Simulation summary

DFT-r2SCAN predicts that a neutral Ag-site vacancy in CuAl2-type AgIn2 (in the silver-rich limit) has a defect formation energy of 0.35 eV.
r²SCAN with HSE06 band edges predicts that Si on P's site in beta-ZnP2 (P21/c) (site 4e at 0.08 0.74 0.89, in the growth that favours it most) has a formation energy with Fermi level in mid gap of 1.28 eV.